Computed values

Calculations on Nb2 Se3 [P2₁/m, #11] with MS-PBEl yield a density of states within about 0.2 eV of the Fermi level of 0.467 states/eV per atom.

With optB86b-vdW, we obtain for Sr2Ca3Ir2 [C2/m] a density of states within about 0.2 eV of the Fermi level of 0.486 states/eV per atom.

Calculations on KZrCl3 [P63/mmc] with r²SCAN (remark: doubtful) yield a density of states within about 0.2 eV of the Fermi level of 0.394 states/eV per atom.

Calculations on TiNi3Al5 [Imm2] with r²SCAN yield a density of states within about 0.2 eV of the Fermi level of 0.540 states/eV per atom.